optB88-vdW//r2SCAN+rVV10 gives the reaction HfCp(NMe2)3 → C11H22HfN3* + H* (by C-H scission; HfCp(NMe2)3 = (cyclopentadienyl)tris(dimethylamido)hafnium) at a full inhibitor layer of 3-hexyne (bound by hexyne → C6H9* + ½ H2; 3.2 per nm²) on bare Ru(0001) slab (lateral cell area: 1.57 nm²) (remark: not checked against measurements; a product has no bond to the surface, and might desorb) a final-state energy with products adsorbed, relative to reactants at infinite separation of 0.32 eV.

optB88-vdW//rev-vdW-DF2 gives the CHCCHCHCC* + O* → CCCHCHCC* + OH* step on the (110) surface of Mo (remark: not checked against measurements) a ΔEr (each adsorbed species calculated separately) of 1.19 eV.